Simulation summary

formula	symmetry	system	theory	result
CdZn₄SeTe₄	R3m, #160	(10-10) in-plane biaxial strain of +2.4%, no out-of-plane cell relaxation	Stillinger-Weber (force field)	ΔE vs. the undeformed cell 12.41 meV per atom; average of the two in-plane principal stresses (tension taken as positive) 2.861 GPa
8H-zinc(II) sulfide	-	(10-10) in-plane biaxial strain of -3.6%, no out-of-plane cell relaxation	r²SCAN	ΔE vs. the undeformed cell 31.32 meV per atom; average of the two in-plane principal stresses (tension taken as positive) -7.661 GPa
Pb₃SeTe₂	Immm, #71	-1% biaxial strain parallel to (001)	r²SCAN	ΔE vs. the undeformed cell 1.832 meV per atom; average of the two in-plane principal stresses (tension taken as positive) -0.906 GPa
wurtzite silicon carbide	-	+3% shear, axes [1-100] and [0001]	EDIP (force field)	ΔE vs. the undeformed cell 4.124 meV per atom; shear stress 4.219 GPa
Si4C3Ge	I-42m	+0.5% uniaxial strain along [110]	r²SCAN	ΔE vs. the undeformed cell 0.328 meV per atom; uniaxial stress (tension positive) 1.724 GPa
MgCN2	R-3m	-1% biaxial strain in the (0001) plane	MACE-MPA-0 (machine-learned potential)	ΔE vs. the undeformed cell 1.631 meV per atom; average of the two in-plane principal stresses (tension taken as positive) -2.301 GPa
lead diselenide	Pa-3, #205	+2.4% biaxial strain parallel to (111)	GGA-PBEsol	ΔE vs. the undeformed cell 2.674 meV per atom; average of the two in-plane principal stresses (tension taken as positive) 0.604 GPa
Ta₁₀MoW	C2/m, #12	+0.75% biaxial strain parallel to (001)	PET-MAD-S 1.6 (machine-learned potential)	ΔE vs. the undeformed cell 1.236 meV per atom; average of the two in-plane principal stresses (tension taken as positive) 1.499 GPa
Ga2TeSe	R-3m	+1.5% shear strain between [11-20] and [1-100]	PET-OMAD-S (machine-learned potential)	ΔE vs. the undeformed cell 0.355 meV per atom; shear stress 0.335 GPa
KYS₂	R-3m, #166	-1% biaxial strain parallel to (11-20)	PET-OMAD-S (machine-learned potential)	ΔE vs. the undeformed cell 1.516 meV per atom; average of the two in-plane principal stresses (tension taken as positive) -0.991 GPa
calcia	-	(110) in-plane biaxial strain of +2%, no out-of-plane cell relaxation	LDA	ΔE vs. the undeformed cell 9.806 meV per atom; average of the two in-plane principal stresses (tension taken as positive) 5.704 GPa
Cu₆SnWSe₄S₄	Imm2, #44	+1.6% biaxial strain parallel to (010)	GGA-PBEsol	ΔE vs. the undeformed cell 3.225 meV per atom; average of the two in-plane principal stresses (tension taken as positive) 1.561 GPa
Ba2AlNbO6	Fm-3m	+2.4% uniaxial strain along [111], other dimensions held	rMS-RPBEl	ΔE vs. the undeformed cell 6.741 meV per atom; uniaxial stress (tension positive) 7.236 GPa
W2SeS2Te	Cm	-1% uniaxial strain along [001]	rVV10	ΔE vs. the undeformed cell 1.145 meV per atom; uniaxial stress (tension positive) -1.735 GPa
MoRuIrO₆	P3m1, #156	-1% biaxial strain parallel to (0001)	PET-OMat-S (machine-learned potential)	ΔE vs. the undeformed cell 2.597 meV per atom; average of the two in-plane principal stresses (tension taken as positive) -4.180 GPa
InAl₃N₃P	Pm, #6	-2.25% biaxial strain parallel to (001)	SevenNet-0+D3(BJ) (machine-learned potential)	ΔE vs. the undeformed cell 7.790 meV per atom; average of the two in-plane principal stresses (tension taken as positive) -4.006 GPa
rhombohedral perovskite potassium niobium oxide	-	uniaxial [1-100] strain of +1.5%, laterally clamped	PET-OMAD-S+D3(BJ) (machine-learned potential)	ΔE vs. the undeformed cell 2.012 meV per atom; uniaxial stress (tension positive) 3.359 GPa
RbCaSbI6	P312	-0.75% biaxial strain in the (0001) plane	PET-OMAD-S (machine-learned potential)	ΔE vs. the undeformed cell 0.234 meV per atom; average of the two in-plane principal stresses (tension taken as positive) -0.099 GPa
BaPbLu₄O₈	Amm2, #38	+1.5% biaxial strain parallel to (001)	r²SCAN	ΔE vs. the undeformed cell 4.521 meV per atom; average of the two in-plane principal stresses (tension taken as positive) 3.220 GPa
hexagonal zinc(II) selenide	-	uniaxial strain ∥ [11-20]: +1%	r²SCAN	ΔE vs. the undeformed cell 0.561 meV per atom; uniaxial stress (tension positive) 0.786 GPa
Ga2SiSe	I-42d	+0.5% biaxial strain in the (100) plane	PBEsol+D3	ΔE vs. the undeformed cell 0.326 meV per atom; average of the two in-plane principal stresses (tension taken as positive) 0.445 GPa
Cd₅Se₃Te₂	Imm2, #44	+0.8% biaxial strain parallel to (010)	GGA-PBEsol	ΔE vs. the undeformed cell 0.877 meV per atom; average of the two in-plane principal stresses (tension taken as positive) 0.578 GPa
MgAl2SnO6	R3	+1% biaxial strain in the (0001) plane	GGA-PBEsol	ΔE vs. the undeformed cell 2.728 meV per atom; average of the two in-plane principal stresses (tension taken as positive) 4.417 GPa
Ga₃TeSe₂	Cm, #8	+1% biaxial strain parallel to (001)	r2SCAN+D3(BJ)	ΔE vs. the undeformed cell 1.048 meV per atom; average of the two in-plane principal stresses (tension taken as positive) 0.621 GPa